Calculated properties

With DFT (PBE), we obtain for SnSi2Ge3 in I-4m2 a lowest zone-center optical phonon frequency (negative if imaginary) of 60.18 cm⁻¹.
Calculations on a TiMo(110) slab in C2/m (film thickness 3.9 Å) with DFT (PBE) yield an electronic DOS in a window of about ±0.2 eV centered on the Fermi energy of 0.874 states/eV per atom.
With optB86b-vdW, we obtain for a neutral Ti interstitial in zinc-blende TiC in F-43m (54-atom cell) (remark: doubtful: the moment doesn't fit the electron count, so bands are partly filled on this k-mesh) a net spin magnetic moment per cell of 2.224 μB and a highest spin moment of any atom of 0.434 μB.
With DFT (PBE), we obtain for a hexagonal MnCoGe(11-20) slab (film thickness 8.2 Å) a magnetic moment of 1.28 μ_B/atom.
Calculations on a TiBrCl(101) slab in P4/nmm (film thickness 10.8 Å) with DFT-LDA yield an avg. NN distance r_NN of 2.596 Å, a slab thickness d between the centres of the outermost atoms of 9.566 Å and a minimum interatomic distance of 2.524 Å.
Calculations on SnGe7 in P-43m with DFT (PBE) yield a crystallographic density D_x of 5.120 g/cc, an avg. NN distance r_NN of 2.534 Å, a unit-cell edge length a of 5.881 Å, an average distance from Sn to its 4 nearest neighbors of 2.631 Å and an average distance from Ge to its 4 nearest neighbors of 2.536 Å.
Calculations on substitutional Sb in gray selenium (Se) (5.56% Sb doping) with PBE+D3(BJ) yield a unit-cell edge length a of 4.065 Å, a cell length c of 5.152 Å, an average nearest-neighbor distance at the 2-coordinate dopant site of 2.665 Å and a change in average atomic volume of 0.336 %.
Calculations on a sheet of NbMoSe4 in Cm (2 layers) with PBE+D3(BJ) yield a cleavage energy E_cl of 0.67 J/m².
Calculations on HfSnSi2O8 in Fmm2 with r2SCAN meta-GGA yield an average distance from Sn to its 4 nearest neighbors of 1.912 Å.
Calculations on MoSeTe in R3m with r2SCAN meta-GGA yield a hole effective mass (harmonic mean over directions) of 0.998 m0.
Calculations on a neutral B vacancy in AlB2-type CrB2 in P6/mmm (supercell size: 24 atoms, chemical potential limit: B-rich) with DFT (PBEsol) yield a defect formation enthalpy ΔH_f of 0.06 eV.
With DFT (PBE), we obtain for AlSi5Ge6 in Cm (intermediate defect pair) (remark: doubtful) a pair interaction energy E_int (negative values indicate attraction) of 0.014 eV.